Calculated properties

DFT (r2SCAN) run on amorphous oxide with a metal composition of In:Ga:Zn = 2:1:2, O atom (bonded to 1 In, 1 Ga and 1 Zn; 2.67 Å from the defect) at interstitial H (charge -1; as a hydroxyl; nearest metals Ga at 2.3 Å, In at 2.4 Å, In at 2.6 Å, Zn at 2.7 Å and In at 2.9 Å) (remark: such values missed their lab check; a learned potential made the glass; metals trap two of the electrons, and in HSE06 such forms are almost never as stable as charge +1) finished: ¹⁷O C_Q = 4.70 MHz, EFG asymmetry parameter η = 0.19
HISS run on substitutional F at the O site in a-InGaZnO with In:Ga:Zn = 4:1:1, at an O site originally bonded to In at 2.12 Å, In at 2.15 Å, In at 2.17 Å, In at 2.20 Å (remark: a learned potential made the glass; not checked against measurements; one site in one model; includes a lasting rearrangement of the glass) finished: (+1/-1) charge transition level below the CBM = -0.69 eV
B2GP-PLYP-D3(BJ)//ωB97X-D3(BJ) run on gas-phase dissociative ionization e⁻ + SnCl2(OtBu) → SnCl(OtBu)⁺ + Cl + 2 e⁻ (remark: not checked against measurements) finished: thermochemical threshold at 0 K = 10.80 eV
transition-state theory on r2SCAN+rVV10 with RPBE's prefactor run on a single Cu adatom on two layers of pseudomorphic Ni on Co(0001) (remark: not checked against measurements; the added element's arrangement is assumed) finished: rate constant k_hop(25 °C) per path, easiest direction = 6.6e+10 s⁻¹
r2SCAN+SOC + Boltzmann transport with a constant relaxation time run on Y-Cu-Pb compound YCuPb (P6₃mc), r2SCAN structure (remark: the same calculation in r2SCAN missed its lab check on Hall coefficients for a constant mean free path; the mean Hall coefficient's sign depends on the scattering that is assumed; so anisotropic that a polycrystal's value can lie far from the mean) finished: initial slope dρ_H/dB of the ordinary Hall resistivity for B ∥ a at 295 K (negative if electron-like) = 26.7 ×10⁻¹⁰ m³/C, RH (ordinary, B → 0, B ∥ c, T = 295 K, negative if electron-like) = 61.4 ×10⁻¹⁰ m³/C, orientationally averaged weak-field ordinary Hall coefficient at 295 K = 38.3 ×10⁻¹⁰ m³/C
r2SCAN+rVV10//rev-vdW-DF2 run on NHNH* → 2 NH* on Ir(211) (remark: not checked against measurements) finished: reaction energy relative to isolated adsorbed species, without coadsorbate interactions = -1.17 eV
hybrid DFT (HSE06) run on Fe-doped tetragonal (P42/nmc) ZrO₂ with Fe on 6.25% of cation sites and compensating vacancies on 1.56% of O sites, stress-free, one quasi-random Zr30Fe2O63 cell (remark: not checked against measurements) finished: theoretical Eg (counting any defect levels) = 4.02 eV
ωB97M-V//ωB97X-D3(BJ) run on gaseous Hf(OH)⁺, cation of: hydroxohafnium (remark: spin-contaminated) finished: ground-state multiplicity = 1
r2SCAN+rVV10 run on a shorted capacitor of polar (Pca21) ZrO2 (001) between C-ended TaC(111) electrodes, 8 cation planes thick, rock-salt TaC strained to fit the film, abrupt single-domain model, polarization counted from cubic fluorite (remark: not checked against measurements; an electrode reconstructed) finished: out-of-plane polarization ratio P_mid-film/P_bulk = 111 %
r2SCAN+rVV10 run on bare (100) face of TiN, reaction RuCp2 → C10H9Ru* + H* (by C-H scission, with the H going to the surface's N; RuCp2 = bis(cyclopentadienyl)ruthenium) at a full inhibitor layer of butanal (bound by butanal → C4H7O* + ½ H2; 5.6 per nm²), 1.78 nm² cell (remark: a spectator ligand has slipped on or left its metal; an unconfirmed saddle; the inhibitors move aside, over an unknown barrier) finished: atoms-in-molecules (AIM) charge of the reacting Ti atom at the transition state = 1.91 e, atoms-in-molecules (AIM) charge of the reacting N atom at the transition state = -1.69 e, atoms-in-molecules (AIM) charge of the reacting C atom at the transition state = -0.45 e, atoms-in-molecules (AIM) charge of the reacting H atom at the transition state = 0.39 e
HISS run on interstitial H atom in the vicinity of the a-ZrO₂/a-Al₂O₃ interface, 2.7 Å into the amorphous Al2O3 from interface 1, bonded to 1 O at charge +1, bonded to 1 Al at charge -1 (remark: one site in one model; the same calculation in HSE06 missed its lab check) finished: Fermi level above the amorphous ZrO₂ VBM at which charge states +1 and -1 have equal formation energy = 4.74 eV
DFT (LDA) run on α-PbO₂ form of TiO₂ co-doped on the Ti sublattice with 1 Sc and 1 P per 8 formula units, lowest arrangement found, stress-free (remark: the same calculation in r2SCAN+rVV10 missed its lab check; the α-PbO2-type cell is partly reconstructed; these methods wrongly put other TiO2 phases below rutile; the α-PbO2-type cell's phonons weren't tested) finished: total energy with respect to the rutile phase = -45.5 meV per formula unit
r2SCAN+rVV10//PBE0-D3(BJ) run on the gas-phase reaction Al(C2H5)2(dmap) → Al(CH3N(CH3)CHCH(CH3)O)(C2H5) + C2H6, dmap: 1-dimethylamino-2-propoxide (remark: the same calculation in ωB97M-V missed its lab check on main-group barriers) finished: ΔH‡(298 K), single step = 232.3 kJ mol⁻¹
scalar-relativistic r2SCAN run on pair of neutral He and Ti atoms in vacuum, lowest electronic state found, classical scattering by the repulsive part of the potential, Ti striking He at rest, by laboratory energy (remark: not checked against measurements) finished: nuclear stopping cross-section εn at an incident energy of 1296 eV = 231 eV Å², nuclear stopping cross-section εn at an incident energy of 3888 eV = 319 eV Å², nuclear stopping cross-section εn at an incident energy of 12959 eV = 397 eV Å², nuclear stopping cross-section εn at an incident energy of 38877 eV = 373 eV Å²
r2SCAN+rVV10 run on OH_S in free-standing monolayer 1T-PtS₂ (remark: not checked against measurements) finished: formation energy when neutral (from O2 gas, H2 gas and α-S) = -0.54 eV
ωB97M-V//ωB97X-D3(BJ) run on Ir(acac)(CO) + Si₂H₆ → Ir(SiH₃)₂(acac)(CO) (oxidative addition, gas phase), acac: acetylacetonate (remark: this method missed its lab check on transition metals' reaction enthalpies) finished: reaction enthalpy ΔHr (298 K) = -291.9 kJ mol⁻¹, ΔG of reaction at 100 °C and 1 bar = -227.3 kJ mol⁻¹, ΔG of reaction at 200 °C and 1 bar = -209.5 kJ mol⁻¹, ΔG of reaction at 300 °C and 1 bar = -191.7 kJ mol⁻¹, ΔG of reaction at 400 °C and 1 bar = -174.1 kJ mol⁻¹
r2SCAN-D4//ωB97X-D3(BJ) run on gas-phase dissociative ionization e⁻ + RhCp(CO)(CNMe) → RhCp(CO)⁺ + CNMe + 2 e⁻, CNMe: methyl isocyanide (remark: not checked against measurements) finished: thermochemical threshold at 0 K = 9.40 eV
r2SCAN on r2SCAN+rVV10 geometries run on a-HfSiO₄, one H2O molecule, at one cell's bottleneck, centred 1.93 Å from the nearest atom of the undisturbed glass, closest contact H to O 1.71 Å (remark: not checked against measurements; a learned potential made the glass; for the intact gas, which may also react with the glass; the gas only turns or shifts at the saddle; the barrier is only a lower bound for its path) finished: percolation barrier for permeation through the glass, measured from the free gas = 0.90 eV, diffusion barrier (highest point on the lowest-barrier path through the glass, relative to the lowest-energy site) = 2.46 eV
DFT-PBEsol run on Si(001)-2×1 with adsorbed H on all spectator sites, band of the rock of SiH2 bonded to Cl and Sn (one mode per cell) at the reacting site after the step SiH2Cl2(g) → SiH2Cl* + Cl* (at the two atoms of one dimer (bare Si and bare Sn)), 2.4 nm² cell (remark: not checked against measurements; the product may have lower forms) finished: out-of-plane IR intensity per cell = 0.1 km/mol
r2SCAN on r2SCAN+rVV10 geometries run on hybrid organosilica glass (SiCOH) with CH₂ substituted for one in four bridging oxygens (simulation cell Si₃₂C₁₆O₄₈H₃₂), one CH4 molecule, at one cell's bottleneck, in a ring of 8 Si, 3 C and 5 O atoms, centred 1.76 Å from the nearest atom of the undisturbed glass, closest contact H to H 1.90 Å (remark: not checked against measurements; the glass is a bond-switching model) finished: percolation barrier for permeation through the glass, measured from the free gas = 0.99 eV, diffusion barrier (highest point on the lowest-barrier path through the glass, relative to the lowest-energy site) = 1.09 eV
DFT (r2SCAN) run on amorphous ternary oxide containing gallium and zinc in a mole ratio of 5 to 1, Ga atom (bonded to 4 O; 2.81 Å from the defect) at an O vacancy holding two H (charge 0; as two H on metals; the missing O was bonded to 3 Ga; nearest metals Ga at 1.6 Å, Ga at 2.0 Å, Ga at 2.1 Å, Ga at 3.5 Å and Ga at 3.5 Å) (remark: such values missed their lab check; a learned potential made the glass) finished: ⁷¹Ga C_Q = 11.9 MHz, EFG asymmetry parameter η = 0.26
r2SCAN + Boltzmann transport with electron-phonon scattering run on niobium subcarbide (P3̄m1) (remark: this method missed its lab check; the lattice has imaginary phonons at 295 K in one or more functionals) finished: electron-phonon resistivity at 295 K along [100] = 24.0 uOhm cm, ρc(295 K), phonon-limited = 19.9 uOhm cm, resistivity due to phonon scattering at T = 295 K (1/σ_avg, with σ averaged over directions) = 22.4 uOhm cm, carrier mean free path of the electrons at 295 K, as the ρλ product over the electron-phonon resistivity = 11.2 nm
DD-r2SCAN + one-dimensional multiphonon theory with HSE06 coupling run on monoclinic zirconium oxide, Si replacing Zr, net spin 0 μB at charge 0 and 1 μB at charge -1, in a metastable form at charge 0 (remark: from an extrapolated curve; such values missed their lab check badly, and real capture can be far faster) finished: direct multiphonon-emission cross section for conduction-band electron capture at 300 K, q = 0 = 2.1e-16 cm²
hybrid DFT (HSE06) run on magnesia, C interstitial, neutral, 2 unpaired electrons finished: minimum principal value of the onsite force-constant tensor Φii of the carbon atom = 11.2 eV/Å², on-site IFC of C (intermediate axis) = 11.2 eV/Å², C self-force constant along the stiffest principal axis = 64.8 eV/Å²
r2SCAN-D4/SMD//B3LYP-D4 with 12 explicit outer waters run on the aqueous equilibrium [Bi(H2O)8]³⁺ + NO3⁻ ⇌ [Bi(NO3)(H2O)7]²⁺ + H2O, ligand, in any protonation state: nitrate (remark: the same calculation in ωB97M-V/SMD missed its lab check; the method's mean absolute error on like measurements is 1.9 log units; a species often fell apart among outer waters) finished: common logarithm of the equilibrium binding constant at 25 °C = 2.3
ωB97M-V//ωB97X-D3(BJ) run on gas-phase dissociative ionization e⁻ + SnMe2(iPr) → SnMe2⁺ + iPr + 2 e⁻ (remark: not checked against measurements) finished: thermochemical threshold at 0 K = 8.99 eV
DFT (r2SCAN) run on amorphous Ga-Zn oxide (Ga:Zn = 1:2), metal with a share of the trapped electrons at interstitial H (charge -1; with two electrons trapped on metals) (remark: such values missed their lab check; a learned potential made the glass; some sites may ionize in a larger cell; some sites include a lasting rearrangement of the glass; most sites are probably less stable than at charge +1) finished: zinc-67 quadrupolar coupling magnitude C_Q averaged across 9 sites where the atom is zinc = 24.4 MHz, smallest absolute ⁶⁷Zn NQCC (C_Q) of 9 sites with Zn in that position = 16.9 MHz, maximum absolute nuclear quadrupole coupling constant C_Q of zinc-67 among 9 sites where that atom is zinc = 40.8 MHz, 1σ dispersion in the magnitude of C_Q (e²qQ/h) for ⁶⁷Zn over 9 zinc sites = 6.9 MHz, mean abs(C_Q) of ⁷¹Ga for 5 sites with Ga as that atom = 20.1 MHz, absolute ⁷¹Ga C_Q (lowest of 5 sites where that metal is Ga) = 15.7 MHz
detailed balance with unit sticking on optB88-vdW//rev-vdW-DF2 run on Si₃H₈ adsorbed on the Si-terminated (112) surface of tetragonal MoSi₂ (remark: the same calculation in rev-vdW-DF2 missed its lab check on binding energies) finished: desorption rate constant at 200 °C, log10(k/s⁻¹) = 10.1, desorption rate constant at 300 °C, log10(k/s⁻¹) = 11.2, desorption rate constant at 400 °C, log10(k/s⁻¹) = 11.8
DFT (r2SCAN) run on amorphous In-Ga-Zn oxide (In:Ga:Zn = 1:1:4), O atom (neighbours Ga at 1.85 Å (which has 4 O), Zn at 1.90 Å (4 O), Zn at 1.97 Å (4 O)), defect-free, quenched sample 2 (remark: not checked against measurements; a learned potential made the glass) finished: initial-state contribution to the O 1s binding energy shift from the average over O atoms in the defect-free film = 0.27 eV
DFT (r2SCAN) run on tetragonal (P42/nmc) ZrO₂ doped with Si on 6.25% of the cation sites, plus uncompensated vacancies on 3.12% of the O sites, stress-free, one quasi-random Zr30Si2O62 cell (remark: not checked against measurements) finished: shortest lattice parameter of the pseudocubic cell = 5.069 Å, intermediate-length cell edge in the pseudocubic setting = 5.073 Å, pseudocubic long-axis length = 5.201 Å
RPBE + Boltzmann transport run on copper disulphide (Pnnm) (remark: the same calculation in r2SCAN missed its lab check) finished: electron mean free path in the a direction at 295 K, as the ρλ product over the electron-phonon resistivity = 4.34 nm, b-axis electron mean free path at 295 K, ρλ/ρph = 4.46 nm, phonon-limited electron mean free path at 295 K along the c axis, calculated as ρλ divided by the phonon-limited resistivity = 4.36 nm, current-weighted average electronic mean free path in the a direction at 295 K = 4.59 nm, current-weighted electron mean free path along the b axis at 295 K = 4.68 nm, c-axis electron mean free path at 295 K (current-weighted average) = 4.72 nm
DFT-PBEsol run on perovskite-type BaSnO₃, (001) film at -3% biaxial strain, space group I4/mcm, pseudocubic axes a ≤ b (remark: not checked against measurements) finished: unit cell parameter a = 3.999 Å, b lattice parameter = 3.999 Å, lattice parameter c = 4.234 Å, volume per formula unit = 67.70 Å3, mean angle subtended at a shared anion by adjacent octahedral cations = 169.6 degrees